First-principles data

| crystal | symmetry | system | functional | remark | result |
|---|---|---|---|---|---|
| amorphous InGaZnO_x (In/Ga/Zn molar ratio 4/2/3) | - | Zn atom (neighbours O at 1.94, 1.94 and 2.01 Å; H at 1.70 Å; nearest metal In at 2.97 Å; 1.7 Å from the defect) at interstitial H (charge -1; as H on metal; nearest metals Zn at 1.7 Å, Zn at 1.8 Å, In at 2.4 Å, In at 3.2 Å and Ga at 3.2 Å) | DFT (r2SCAN) | not checked against measurements; a learned potential made the glass; usually not the lowest form at this charge; includes a lasting rearrangement of the glass; without the cell's charged background, about 0.2 eV higher per unit of positive charge; with the core hole its sign may differ | Zn 1s binding energy shift in the initial-state approximation, relative to the Zn mean in the pristine film 0.48 eV; Zn 1s binding energy shift in the initial-state approximation, relative to the same atom without the defect 0.27 eV |
| amorphous In-Zn mixed oxide with a molar In-to-Zn ratio of 1:3 | - | Zn atom (bonded to 4 O; 2.64 Å from the defect) at an O vacancy (charge +2; the missing O was bonded to 2 In and 2 Zn; nearest metals Zn at 1.8 Å, Zn at 2.4 Å, In at 2.6 Å, Zn at 2.6 Å and In at 2.7 Å) | DFT (r2SCAN) | not checked against measurements; a learned potential made the glass; without the cell's charged background, about 0.2 eV higher per unit of positive charge; with the core hole its sign may differ | Zn 1s binding energy shift in the initial-state approximation, relative to the Zn mean in the pristine film 0.37 eV; Zn 1s binding energy shift in the initial-state approximation, relative to the same atom without the defect 0.32 eV |
| B2 TiRh | Pm-3m | - | DFT (r2SCAN) | not checked against measurements; the lattice has imaginary phonons at 295 K in one or more functionals | SF, summed over both spins 57.0 Å⁻²; vF (Fermi-surface average) 4.23 ×10⁵ m/s; electronic density of states at the Fermi energy, N(EF) 1.36 states/(eV atom) |
| RuAl | Pm-3m, #221 | freestanding 1.12-nm-thick (111)-oriented thin film, 13-layer slab, Al-terminated on both sides | PBEsol on rescaled r2SCAN geometries | not checked against measurements | energy ΔE above the bulk crystal at T = 0 K with Al metal as the reservoir for atoms in excess of stoichiometry 0.308 eV/atom; excess energy per unit nominal surface area at 0 K with metallic aluminum as the reference for surplus atoms 2.09 J/m² |
| bare monoclinic HfO2(001) | - | surface O atom (bonded to 2 Hf, and to C of the adsorbate; level with the adsorbate-free surface's top heavy atom) beside intact adsorbed acetic acid, coverage 0.95 per nm² | r2SCAN on r2SCAN+rVV10 geometries | the surface is metastable, as it has a lower form; at best metastable, as a reacted form is lower; a bond of the surface opens | Bader atomic charge q(O) in the electronic ground state -1.26 e; Bader charge of O with the core hole (hole charge included) -0.75 e |
| beta-Si3N4 | P6_3/m, #176 | Sb dopant on a N site (SbN), charge -3, spin 1/2, on the N site with 3 Si at a mean 1.74 Å, about C1 symmetry, nucleus: Si with 4 N at 1.71 to 1.82 Å, 2.69 Å from the atom with the most spin | DD-PBE0 on HSE06 geometries | this charge is never the stable one | Voronoi spin population of the atom 0.051 electrons |
| diamond cubic Si | - | N at an interstitial site (N_i), charge 0, spin 1/2, about Cs symmetry, nucleus: Si with 4 Si at 2.37 to 2.46 Å, 3.29 Å from the atom with the most spin | r2SCAN on HSE06 geometries | the isotropic part lacks core polarization | isotropic HFCC of ²⁹Si -93.6 MHz; axial spin-dipolar term b of the ²⁹Si A-tensor (A∥ = a_iso + 2b) 4.45 MHz |
| the Σ67 (972)[-111] symmetric tilt grain boundary in fcc Rh | - | - | DFT (r2SCAN) | not checked against measurements | work of decohesion to relaxed, pristine free surfaces 3.80 J/m²; perfect-crystal cleavage energy for the planes of the boundary 5.36 J/m² |